Calculated properties

At the r2SCAN meta-GGA level, PaCsH2F8 [#147] shows a calculated least direct gap with spin-orbit coupling of 4.59 eV.
At the r2SCAN meta-GGA level, RbBiP4O12 [C2/c] shows a calculated least direct gap with spin-orbit coupling of 4.52 eV.
At the r²SCAN+rVV10 level, MgNaSbS3 [#11] shows a calculated least direct gap with spin-orbit coupling of 1.62 eV.
At the r²SCAN+rVV10 level, Hf2La2O5Te2 [#139] shows a calculated least direct gap with spin-orbit coupling of 1.35 eV.
According to r²SCAN+rVV10, HgLiRb2Br5 [#36] has a calculated least direct gap with spin-orbit coupling of 2.38 eV.
According to r²SCAN+rVV10, RaRb2O2 [#14] has a calculated least direct gap with spin-orbit coupling of 1.59 eV.
According to r²SCAN+rVV10, Sr3SnS4 [Pmm2] has a calculated least direct gap with spin-orbit coupling of 0.86 eV.
According to r²SCAN+rVV10, Pb3CdSe4 [R-3m] has a calculated least direct gap with spin-orbit coupling of 0.33 eV.
According to r²SCAN+rVV10, SnPbBr4 [#10] has a calculated least direct gap with spin-orbit coupling of 2.13 eV.
At the r2SCAN meta-GGA level, CdGaSbO5 [C2/c] shows a calculated least direct gap with spin-orbit coupling of 2.27 eV.
At the r²SCAN+rVV10 level, In2TlKBr4 [#10] shows a calculated least direct gap with spin-orbit coupling of 1.74 eV.
According to r2SCAN meta-GGA, BiTl2NaF6 [#14] has a calculated least direct gap with spin-orbit coupling of 4.12 eV.
According to r2SCAN meta-GGA, GaSbO4 [P21/c] has a calculated least direct gap with spin-orbit coupling of 1.98 eV.
At the r2SCAN meta-GGA level, BiTl5F8 [#166] shows a calculated least direct gap with spin-orbit coupling of 3.29 eV.
At the r²SCAN+rVV10 level, Zn2TlCsCl8 [#148] shows a calculated least direct gap with spin-orbit coupling of 1.76 eV.
At the r2SCAN meta-GGA level, PbCuO2Cl [Cmcm] shows a calculated least direct gap with spin-orbit coupling of 0.84 eV.
At the r²SCAN+rVV10 level, PaCa2Cs3S6 [#12] shows a calculated least direct gap with spin-orbit coupling of 2.29 eV.
According to r²SCAN+rVV10, Ba5Te4S [Immm] has a calculated least direct gap with spin-orbit coupling of 1.83 eV.
According to r²SCAN+rVV10, SnPb2CaBr8 [#10] has a calculated least direct gap with spin-orbit coupling of 2.48 eV.
According to r²SCAN+rVV10, RbNI [#14] has a calculated least direct gap with spin-orbit coupling of 3.43 eV.
At the r2SCAN meta-GGA level, Sr3MgRe2N6 [P-3m1] shows a calculated least direct gap with spin-orbit coupling of 1.45 eV.
According to r²SCAN+rVV10, HgTl2O2 [#14] has a calculated least direct gap with spin-orbit coupling of 1.52 eV.
At the r²SCAN+rVV10 level, ZnLaRbTe3 [#63] shows a calculated least direct gap with spin-orbit coupling of 1.72 eV.
According to r²SCAN+rVV10, CH3O3PPb [R-3] has a calculated least direct gap with spin-orbit coupling of 4.54 eV.
At the r2SCAN meta-GGA level, GaInPb2S5 [#36] shows a calculated least direct gap with spin-orbit coupling of 1.64 eV.
According to r2SCAN meta-GGA, PbRa2O4 [#139] has a calculated least direct gap with spin-orbit coupling of 1.96 eV.
At the r2SCAN meta-GGA level, TaCu2AgS4 [#121] shows a calculated least direct gap with spin-orbit coupling of 0.82 eV.
At the r2SCAN meta-GGA level, BiRh2Zr2Sb [#6] shows a calculated least direct gap with spin-orbit coupling of 1.14 eV.
At the r²SCAN+rVV10 level, IrKRb2Br6 [#225] shows a calculated least direct gap with spin-orbit coupling of 1.78 eV.
According to r²SCAN+rVV10, PaPdRbTe3 [#63] has a calculated least direct gap with spin-orbit coupling of 0.45 eV.
At the r²SCAN+rVV10 level, HgLiCsSe2 [#119] shows a calculated least direct gap with spin-orbit coupling of 1.22 eV.
At the r²SCAN+rVV10 level, Ag3TeS3Br [#160] shows a calculated least direct gap with spin-orbit coupling of 1.53 eV.